Computed values

## orthorhombic CaMnO₃ (Pnma, no. 62)
r2SCAN results
V/N: 10 A^3/atom

## orthorhombic HfGe₂ (Fddd, no. 70), (311) surface plane
r2SCAN results
electron work function: 4.3 eV

## cubic Ge(BO₃)Cl (P2₁3, no. 198), temperature: 300
Boltzmann equation in r2SCAN results
average frequency-normalised phonon linewidth at 300 K (Boltzmann transport, r2SCAN): 17.87 %

## monoclinic LaBiMgSiO₆ (P2₁, no. 4), gap: HSE06
r2SCAN with the gap of HSE06, with independent particles results
largest principal value of the long-wavelength refractive index n_∞: 2.17
WDD single-effective-oscillator energy E_o: 8.6 eV